According to PBEsol on HSE06 geometries, Ga on Al's site next to a vacancy of O in alpha-Al2O3 (space group R-3c) (charge +1, spin 1/2, about C1 symmetry, nucleus: Al with 5 O at 1.78 to 1.96 Å, 2.88 Å from the atom with the most spin) (remark: this charge is never the stable one) has a quadrupole coupling eQVzz/h of ²⁷Al of 5.39 MHz and a net spin on the atom (in its Voronoi cell) of 0.075 electrons.

At the PBEsol on HSE06 geometries level, Pt replacing Al (Pt_Al) in wurtzite aluminum nitride (space group P6_3mc) (charge -1, spin 1, about Cs symmetry, nucleus: Al with 4 N at 1.85 to 1.91 Å, 3.03 Å from the atom with the most spin) shows a quadrupole coupling eQVzz/h of ²⁷Al of -4.48 MHz and a net spin on the atom (in its Voronoi cell) of 0.005 electrons.